{"formula": "trigonal Al5InP4Sb2", "sg": "P3m1, no. 156", "xc": "DFT-LDA", "near-Fermi-level density of states (DOS, window half-width ≈ 0.4 eV) [states/eV per atom]": 0.121}
{"formula": "WRh3", "sg": "P63/mmc", "case": "Ir substituting for Rh, 1 in 18", "xc": "HSE06 hybrid DFT", "remark": "doubtful: the average over energy may be far from the value at the Fermi level itself, and can even change the other way", "near-Fermi-level density of states (DOS, window half-width ≈ 0.4 eV) [states/eV per atom]": 0.532}
{"formula": "CaYNi2As2", "sg": "P63/mmc", "case": "Mn substituting for Ni, 1 in 12", "xc": "r2SCAN meta-GGA", "near-Fermi-level density of states (DOS, window half-width ≈ 0.4 eV) [states/eV per atom]": 0.454, "DOS spin polarization near E_F [%]": -0.36, "cell spin magnetic moment [μ_B]": 4.462, "largest on-site spin moment [μ_B]": 3.764}
{"formula": "La7YCo3", "sg": "P3", "case": "neutral La vacancy (site 2 of 3), 33-atom cell", "xc": "HSE06 hybrid DFT", "near-Fermi-level density of states (DOS, window half-width ≈ 0.4 eV) [states/eV per atom]": 0.855}
{"formula": "Ti3As", "sg": "I-4", "case": "Ge substituting for As, 25% Ge", "xc": "DFT-LDA", "near-Fermi-level density of states (DOS, window half-width ≈ 0.4 eV) [states/eV per atom]": 0.999}
{"formula": "rhombohedral Y2SbTe", "sg": "R-3m, no. 166", "case": "neutral interstitial O atom (O_{i}), 28-atom simulation cell", "xc": "DFT (PBEsol)", "near-Fermi-level density of states (DOS, window half-width ≈ 0.4 eV) [states/eV per atom]": 0.327}
{"formula": "monoclinic NbMoAs3", "sg": "C2/m, no. 12", "case": "neutral missing As atom (v_{As}) (next to 3 Mo and 1 Nb), 30-atom simulation cell", "xc": "HISS", "near-Fermi-level density of states (DOS, window half-width ≈ 0.4 eV) [states/eV per atom]": 0.344}
{"formula": "rhombohedral In2S", "sg": "R-3m, no. 166", "xc": "DFT (PBEsol)", "near-Fermi-level density of states (DOS, window half-width ≈ 0.4 eV) [states/eV per atom]": 0.332}
{"formula": "cubic Sn7Rh3", "sg": "Im-3m, no. 229", "xc": "r2SCAN+SOC", "near-Fermi-level density of states (DOS, window half-width ≈ 0.4 eV) [states/eV per atom]": 0.354}
{"formula": "tetragonal Bi2Pd4Ba", "sg": "P4_2/mnm, no. 136", "case": "Sn incorporated on the Bi sublattice (Sn_{Bi}), 1 out of 8", "xc": "r2SCAN+rVV10+SOC", "near-Fermi-level density of states (DOS, window half-width ≈ 0.4 eV) [states/eV per atom]": 0.537}
{"formula": "cubic Zn2Ti3N", "sg": "P4_132, no. 213", "case": "neutral interstitial H atom (H_{i}), 24-atom simulation cell", "xc": "rev-vdW-DF2", "near-Fermi-level density of states (DOS, window half-width ≈ 0.4 eV) [states/eV per atom]": 0.848}
{"formula": "trigonal ZrHf3Sb2As2", "sg": "P3m1, no. 156", "case": "neutral missing As atom (v_{As}) (next to 3 Hf and 3 Zr), 32-atom simulation cell", "xc": "DFT (PBEsol)", "near-Fermi-level density of states (DOS, window half-width ≈ 0.4 eV) [states/eV per atom]": 0.463}
{"formula": "Sc5CO5", "sg": "C2/m", "case": "neutral O vacancy (site 1 of 3), 33-atom cell", "xc": "HSE06 hybrid DFT", "near-Fermi-level density of states (DOS, window half-width ≈ 0.4 eV) [states/eV per atom]": 0.172}
{"formula": "tetragonal Ga3MgBa", "sg": "I-4m2, no. 119", "case": "neutral interstitial B atom (B_{i}), 25-atom simulation cell", "xc": "r2SCAN+SOC", "near-Fermi-level density of states (DOS, window half-width ≈ 0.4 eV) [states/eV per atom]": 0.336}
{"formula": "cubic AlCr4W", "sg": "F-43m, no. 216", "xc": "rMS-RPBEl", "near-Fermi-level density of states (DOS, window half-width ≈ 0.4 eV) [states/eV per atom]": 0.603}
{"formula": "rhombohedral NiCoTaSi3", "sg": "R3m, no. 160", "xc": "r2SCAN+rVV10", "remark": "doubtful: the average over energy may be far from the value at the Fermi level itself, and can even change the other way", "near-Fermi-level density of states (DOS, window half-width ≈ 0.4 eV) [states/eV per atom]": 0.208}